compound  symmetry  system  method  remark  result
rock salt HfN  Fm-3m, No. 225  -  MVS  -  DOS near EF (about ±0.4 eV) 0.279 states/eV per atom
VOF2  Imm2  sheet, 3 layers  r²SCAN  -  magnetization M 0.2 μB/atom
(110)-oriented RhPt3 surface  P4/mmm, No. 123  3.9 Å thick layer  DFT-LDA  -  work function 5.9 eV
La2CuSbS5  Ima2, No. 46  P-for-Sb substitution, sublattice concentration 1/4  HSE  -  ΔE_sub 0.3 eV
(100)-oriented ZnSeF surface  C2, No. 5  6.8 Å thick layer  HSEsol  -  calculated smallest direct gap 2.897 eV
OsAl  -  film with its surfaces parallel to the (110) planes, about 11 Å thick, with ruthenium in place of the outermost osmium  GGA-PBEsol  -  work function 4.8 eV
Y2C3N6  C2/m  Ag substituting for Y, 1 in 6  r²SCAN  doubtful  net μ_spin per cell 0.500 μB; largest on-site spin moment 0.080 μB
(100)-oriented PuOF surface  P4/nmm, No. 129  9.8 Å thick layer  HSE  doubtful  calculated electronic band gap 2.0 eV
Mg4TeS3  Cm, No. 8  -  LAK  -  volume per atom 25 Å³ per atom
(010)-oriented Pb5SSe3Te surface  Cm, No. 8  6.5 Å thick layer  HSE  -  ionization potential (IP) 4.9 eV
(100)-oriented Cs2Tl3Cl5 surface  C2/m, No. 12  13.3 Å thick layer  r²SCAN+SOC  doubtful: it includes the strain energy of another functional's geometry  surface formation energy 0.2 J/m2
LaFe2Si  R-3m, No. 166  -  GGA-PBEsol  -  formation energy per atom -0.4 eV per atom